Calculated properties

We ran r2SCAN+D3(BJ)-ATM+SOC on ordered Sr₀.₅Ca₀.₅AuAl in No. 164 (using the SrCaAu₂Ga₂ cell parameters) and found that its N(E) within ~0.2 eV of EF is 0.571 states/eV per atom.
When ordered In₀.₂₅Ga₀.₅Al₀.₂₅Sb₀.₂₅P₀.₇₅ in No. 6 is calculated with DFT (PBEsol), the hole effective mass (harmonic mean over directions) is 0.156 m₀, the G_VRH is 37.57 GPa, the polycrystalline Young's modulus (Hill) is 95.69 GPa, the frequency of the highest optical mode at Γ in the computed cell is 412.6 1/cm, the Ga₃AlSbP₃–In₃AlSbP₃ mixing energy (Pm endmembers as reference) is -7.933 meV/atom and the ν (Hill average) is 0.273.
When Ag₃ScCl₆ in No. 148 is calculated with HSE06 hybrid DFT, the computed energy gap is 4.31 eV.
We ran DFT (PBEsol) on YHfAs in P4/nmm and found that its (ρλ)_ab is 11.33 10⁻¹⁶ Ω m², its ρλ along the c-axis is 36.56 10⁻¹⁶ Ω m², its ν (Hill average) is 0.270, its longitudinal sound speed in the polycrystalline material is 4.498 km/s, its polycrystalline shear wave velocity is 2.524 km/s and its Debye temperature ΘD from the average sound velocity is 301.6 K.
We ran r2SCAN+D3(BJ)-ATM on ordered Cs₂CdSe₁.₅S₀.₅ in No. 8 and found that its computed energy gap is 2.60 eV.
When Zr₃RuCd₂ in No. 123 (using the Ti₃RuCd₂ cell parameters) is calculated with PET-OMat-S (machine-learned potential), the lowest ω_opt(Γ) (< 0 if imaginary) is 80.60 1/cm.
When Nb10FeRe in I4/mmm is calculated with r2SCAN+rVV10, the magnetization M is 0.05 μB/atom.
When AgScSiSe₄ in No. 82 is calculated with WC, the E_f is -0.73 eV/atom.
When LaLuCu₂O₂Te₂ in No. 99 is calculated with r2SCAN meta-GGA, the lowest ω_opt(Γ) (< 0 if imaginary) is 36.15 1/cm.
When Sr₂PtAl in No. 160 is calculated with BEEF-vdW, the lowest ω_opt(Γ) (< 0 if imaginary) is 67.49 1/cm.
When ordered AlAs₀.₄P₀.₆ in No. 160 (-1.5% (0001) biaxial strain) is calculated with DD-r2SCANH, the computed minimum vertical band gap is 3.256 eV.
When ordered Cd₀.₁₂₅Hg₀.₁₂₅Zn₀.₇₅Se in No. 156 is calculated with PET-MAD-S 1.6 (machine-learned potential), the lowest ω_opt(Γ) (< 0 if imaginary) is 17.47 1/cm, the mean phonon thermal conductivity κph at a temperature of 300 K is 2.706 W m-1 K-1, the lattice thermal conductivity κ⊥ (normal to c) at room temperature is 3.561 W m-1 K-1, the κL along the c axis at room temperature is 0.996 W m-1 K-1 and the κl,avg (300 K, no isotope scattering) is 2.841 W m-1 K-1.